Calculations on [TeO(OH)₅]- (solvent: water) (octahedral, singlet) with ωB97M-V/SMD//B3LYP-D4 with no outer waters yield a Te–oxo bond order (Wiberg) of 0.93, a lowest Wiberg index between tellurium and a hydroxo ligand of 0.54 and a maximum Te–OH Wiberg bond index of 0.56.